Calculated properties

| compound | space group | case | theory | remark | magnetic moment [μB/atom] | observed |
|---|---|---|---|---|---|---|
| Ir2Ni8Zn | C2/m | (100) surface, 12.2 Å film | HISS | - | 0.81 | - |
| Ti$_3$CoPd$_2$ | P4/mmm | - | HISS | - | 0.56 | - |
| Ni | Fm-3m | - | DFT-LDA | - | 0.58 | saturation moment per atom = 0.606 μB (fcc, 0 K) |
| NaFeP (101) | P4/nmm | 9.8 Å slab | r²SCAN | doubtful: the cells may be in different spin or electronic states, so their differences needn't come from the stated change | 0.28 | - |
| MnAsSe4 | P-1 | - | mBEEF | - | 0.40 | - |
| Li3NdBi2 | P-3m1 | (10-10) surface, 4.0 Å film | r²SCAN | - | 0.56 | - |
| MnRuCoSn | F$\bar{4}$3m | - | HSE12s | - | 1.35 | - |
| Y$_2$CoZn (110) | P4/mmm | 4.8 Å slab | r²SCAN | - | 0.01 | - |
| gadolinium oxytelluride (101) | I4/mmm | 3.7 Å slab | r²SCAN | - | 2.80 | - |
| Ta$_2$NiS$_4$ | P$\bar{3}$m1 | - | HSE06+D3(BJ) | - | 0.25 | - |
| Pd2Ni | I4/mmm | - | PBEsol+SOC | - | 0.50 | - |
| NiGaO$_3$ | R$\bar{3}$ | - | HSE03 | - | 0.20 | - |
| orthorhombic calcium ferrate(IV) | - | (100) surface, 5.3 Å slab | HSE | - | 0.80 | - |
| CrCo$_7$Rh | Imm2 | - | r²SCAN | doubtful: the cells may be in different spin or electronic states, so their differences needn't come from the stated change | 1.11 | - |
| Co$_2$AgAl (11$\bar{2}$0) | P3m1 | 8.1 Å slab | v2-sregTM | - | 0.86 | - |
| Sc$_3$CoZn$_2$ (110) | P4/mmm | 4.5 Å slab | HISS | - | 0.01 | - |
| CrIrCo2 | Cmcm | - | GGA-PBEsol | - | 0.14 | - |
| MoNi4 | C2/m | - | r²SCAN | - | 0.50 | - |
| Fe$_5$Si (10$\bar{1}$0) | P$\bar{3}$m1 | 6.8 Å slab | r²SCAN | - | 2.13 | - |
| Fe$_2$NiW | P4/mmm | - | vdW-DF2 | - | 0.44 | - |
| TlCrVI$_6$ (11$\bar{2}$0) | P312 | 3.5 Å slab | TASK | - | 0.67 | - |
| InMnVF$_6$ | P312 | - | PBEsol+U | - | 0.78 | - |
| KMnTe2 | I-4m2 | (100) surface, 4.3 Å film | TM | - | 1.00 | - |
| Mn2Fe2PdNi3 | P4/mmm | (110) surface, 3.7 Å film | r²SCAN | - | 2.17 | - |
| Li3OsO4 | C2/m | (010) surface, 7.2 Å film | r²SCAN | not the ground state; doubtful | 0.14 | - |
| FrRbMnF$_6$ (110) | F$\bar{4}$3m | 12.5 Å slab | r²SCAN+rVV10 | - | 0.33 | - |
| Mn$_3$Re$_3$Cd$_2$Ge$_4$ | Cmmm | - | optB86b-vdW | - | 0.72 | - |
| NiAg$_2$Cu$_4$ (11$\bar{2}$0) | R3m | 4.0 Å slab | r²SCAN+rVV10 | - | 0.10 | - |
| Hf$_4$CoAg (110) | P4/mmm | 8.9 Å slab | HSE | - | 0.12 | - |
| La2NiRuO6 | P21/c | (010) surface, 11.3 Å film | GGA-PBEsol | - | 0.30 | - |
| BaSrTiRuO$_6$ | F$\bar{4}$3m | - | MS-PBEl | - | 0.20 | - |
| NbCo$_3$ | Pmmn | - | r²SCAN | - | 0.58 | NbCo3 (C15, Fd-3m): saturation moment per atom = 0.128 μB |